DFT results

Zr₄O₅N₂ in P1 by r²SCAN -> VB1–VB2 splitting 0.05 eV